Within mBEEF, hexagonal La6 Rh1 Te2 (space group P6̄2m) (remark: doubtful: it includes the strain energy of another functional's geometry) is found to have a heat of formation of -0.97 eV atom⁻¹.
Within PBEsol, a neutral missing O atom (v_O) (4-fold site) in rhombohedral Ba1 Mn1 O8 S2 (space group R3̄) (36-atom cell) is found to have a total spin magnetic moment of the cell of 15 Bohr magnetons and a maximum local spin moment of 4.330 Bohr magnetons.
As substituting for Sb in ZrPd2Sb (space group P63/mmc) (1 in 8) was studied in mBEEF, where its electronic DOS in a window of about ±0.4 eV centered on the Fermi energy equals 0.528 states/eV per atom.
TiRh5As (space group P4/mmm) was studied in rev-vdW-DF2, where its electronic DOS in a window of about ±0.4 eV centered on the Fermi energy equals 0.818 states/eV per atom.
Within PBEsol, substitutional Si on the Ga site (Si_Ga) in monoclinic ordered Sc₀.₇₅Ga₀.₂₅N (space group C2/m) (1 in 4) is found to have a calculated widest band gap in the vicinity of the Fermi level of 0.473 eV and a calculated energy gap between occupied and unoccupied states of 0.000 eV.
Co substituting for Ru (site 1 of 2) in 9R-BaRuO3 (space group R-3m) (11.1% Co) was studied in r2SCAN+rVV10, where its electronic DOS in a window of about ±0.4 eV centered on the Fermi energy equals 0.576 states/eV per atom.
A neutral missing La atom (v_La) (3-fold site) in rhombohedral B2 C1 La1 (space group R3̄m) (48-atom cell, from the pure elements) was studied in PET-OMAD-S (machine-learned potential), where its E_f equals 3.54 eV.
Within PBEsol, tetragonal Hf2 Sc1 Si2 (space group P4/mbm) is found to have a cell volume per atom of 17.8 A^3/atom.
the tetragonal Ge1 Mg2 Pt1 Sr1(100) surface (space group I4mm) (4.4 Å film) was studied in PBEsol, where its work function equals 2.73 eV.
A (001) film of Ca2 Cd1 O3 (about 10 Å thick ({110} on the underlying cubic axes), with Mg for the outermost Ca) was studied in PBEsol, where its calculated Eg (direct) equals 1.038 eV.
Within r2SCAN, a neutral C-on-Cd antisite in CdCoC2O6 (space group R-3) (40-atom cell) is found to have a total spin magnetic moment of the cell of 12 Bohr magnetons and a maximum local spin moment of 2.648 Bohr magnetons.
the monoclinic Al1 Cs1 Se2(100) surface (space group C2/c) (10.6 Å film) was studied in PBEsol, where its calculated Eg (direct) equals 2.319 eV.
Within r2SCAN+SOC, substitutional Bi on the Ge site (Bi_Ge) (site 2 of 2) in orthorhombic Ga2 Ge3 N8 Zn3 (space group Cmm2) (1 in 6) is found to have an energy of substitution of 4.45 eV.
Within AM05, a neutral Sb vacancy (site 4 of 4) in In5Ga3As4Sb4 (space group P1) (32-atom cell) is found to have a calculated energy gap between occupied and unoccupied states of 0.000 eV.
Within r2SCAN, substitutional Hf on the Zr site (Hf_Zr) (6-fold site) in trigonal C2 W1 Zr1 (space group P3) (1 in 9) is found to have an energy of substitution of -0.14 eV.
Within PET-OMat-S (machine-learned potential), Pd substituting for Ag (14-fold site) in Mg4Au2Ag3 (space group P-3m1) (1 in 12) is found to have an energy of substitution of -0.67 eV.
Within LDA, a neutral missing In atom (v_In) in monoclinic As4 Ga3 In2 P1 (space group Cm) (30-atom cell, from the pure elements) (remark: doubtful: it includes the strain energy of another functional's geometry) is found to have an E_f of 3.44 eV.
Within PBEsol+U+SOC, the tetragonal Ba2 O4 V1(001) surface (space group I4/mmm) (19.9 Å film) is found to have a maximum local spin moment of 0.992 Bohr magnetons and a maximum absolute local orbital moment of 0.028 Bohr magnetons.
Within PBEsol, a neutral missing Ca atom (v_Ca) (site 1 of 2) in tetragonal As5 Ca8 Se1 (space group I4̄) (28-atom cell, from the pure elements) is found to have an E_f of 3.34 eV.
Substitutional Co on the Cu site (Co_Cu) in tetragonal Cu1 In1 Si1 Te4 (space group I4̄) (1 in 5) was studied in PBEsol, where its energy of substitution equals 1.05 eV.
Within MACE-MPA-0 (machine-learned potential), orthorhombic Ti1 Zn1 Zr4 (space group Cmmm) is found to have a lowest zone-center optical phonon frequency (negative if imaginary) of 97.24 cm⁻¹.
Within MACE-MPA-0 (machine-learned potential), K2HSBr (space group P21/m) is found to have a heat of formation of -1.25 eV atom⁻¹.
the MnP-type VS(110) surface (5.5 Å film) was studied in PBEsol, where its work function equals 4.20 eV.
Within HSE06, substitutional In on the Hg site (In_Hg) in a sheet of Br1 F6 Hg1 P1 (25% In) is found to have a calculated energy gap between occupied and unoccupied states of 0.000 eV.
Within r2SCAN, VCo3Ni4 (space group I4/mmm) (remark: doubtful) is found to have a magnetic moment of 0.81 μB/atom.
Within LDA, a neutral Y vacancy (site 3 of 3) in Y5S7 (space group C2/m) (36-atom cell, S-rich) (remark: doubtful: it includes the strain energy of another functional's geometry) is found to have an E_f of -1.11 eV.
trigonal ordered PdSe₀.₂₅S₁.₇₅ (space group P3m1) was studied in PBEsol+DMFT, where its largest paramagnetic-state d-shell local moment at long times equals 0.046 Bohr magnetons, its max. d-shell μ_inst equals 1.005 Bohr magnetons and its m*/m_band equals 1.041.
Within PBEsol, tetragonal Co2 Si2 W1 (space group I4/mmm) is found to have an elastic constant C33 of 390.9 GPa, an elastic constant C44 of 72.95 GPa, a Poisson's ratio νH in the Hill approximation of 0.337, a polycrystalline longitudinal sound velocity of 6.070 km s⁻¹, an aggregate shear-wave velocity VS of 3.007 km s⁻¹ and a θD from elastic constants of 437.9 K.
Within r2SCAN, a neutral missing Hf atom (v_Hf) in tetragonal Hf2 Nb1 Pd9 (space group P4/mmm) (24-atom cell) is found to have an electronic DOS in a window of about ±0.4 eV centered on the Fermi energy of 0.249 states/eV per atom.
Within LDA, substitutional Co on the Ga site (Co_Ga) in cubic GaN (1 in 16) (remark: doubtful: it includes the strain energy of another functional's geometry) is found to have an energy of substitution of 3.38 eV.
Within r2SCAN+SOC, monoclinic C4 Ta3 Ti5 (space group Cm) is found to have an electronic DOS in a window of about ±0.4 eV centered on the Fermi energy of 0.583 states/eV per atom.
Ca2MgAsSb (space group Cmc21) was studied in PET-OMAD-S+D3(BJ) (machine-learned potential), where its cell volume per atom equals 25.7 A^3/atom.